Calculated properties

clean TiN(100) versus amorphous SiO2 with a surface OH density of 4.1 per nm², initial uptake of (1-ethyl-1,4-cyclohexadiene)(ethylbenzene)ruthenium after the inhibitor ethanol (100 Pa; a full layer wherever it stays), 10 Pa precursor partial pressure
functional: transition-state theory on optB88-vdW//r2SCAN+rVV10 (no better than guessing on published processes)
remark: r2SCAN+rVV10 missed its lab check on sticking probabilities; first steps on ideal surfaces, not a film's selectivity; one patch of a glass that a learned potential made; the limits are for a further step that takes 1 s or no time; the reference surface relaxed to a lower form; the slab has a lower form; this approach missed its lab check on selectivity; uptake on SiO2 is rough; uptake on TiN(100) may be too low
lower limit of log10 of the uptake rate on TiN(100) over that on SiO2 (250 °C): -55.4
lower limit of log10 of the uptake rate on TiN(100) over that on SiO2 (350 °C): -47.3
upper limit of log10 of the uptake rate on TiN(100) over that on SiO2 (250 °C): -50.9
upper limit of log10 of the uptake rate on TiN(100) over that on SiO2 (350 °C): -41.5